Task: estimate the PBE+D3(BJ) result for WMoS3Se [P3m1] (-3% uniaxial strain along [1-100]).
Answer: direction-averaged hole mass m_h (harmonic mean) 0.901 m₀, energy difference ΔE with respect to the unstrained lattice 11.82 meV per atom and uniaxial tensile stress (negative in compression) -7.065 GPa